DFT results

r2SCAN+rVV10 run on monolayer GeS/Ti(10-10) (remark: the sheet didn't stay whole) finished: work per unit area to rigidly separate the interface = 3.868 J/m2, interlayer spacing at the contact = 1.368 Å, WF of the contact = 3.940 eV, vacuum level shift on adding the 2D layer = 0.400 eV
r2SCAN+rVV10 run on monolayer WSSe (S side down)/Cu(111) finished: work per unit area to rigidly separate the interface = 0.805 J/m2, interlayer spacing at the contact = 2.426 Å, WF of the contact = 5.044 eV, vacuum level shift on adding the 2D layer = -1.277 eV
r2SCAN+rVV10 run on monolayer Bi2Se3 on VTe2 finished: work per unit area to rigidly separate the interface = 0.257 J/m2, interlayer spacing at the contact = 3.53 Å, WF of the contact = 4.818 eV, vacuum level shift on adding the 2D layer = 0.150 eV
r2SCAN+rVV10 run on monolayer SnS2 on V(110) (remark: the sheet didn't stay whole) finished: work per unit area to rigidly separate the interface = 8.548 J/m2, interlayer spacing at the contact = 1.681 Å, WF of the contact = 4.999 eV, vacuum level shift on adding the 2D layer = 1.135 eV